Sr2TiSiO6 [Fm-3m] by r2SCAN+rVV10 => heat of formation -3.4 eV/atom
K2BaSnTe4 (potassium barium tin telluride) [I-42m] by r2SCAN+rVV10 => heat of formation -1.2 eV/atom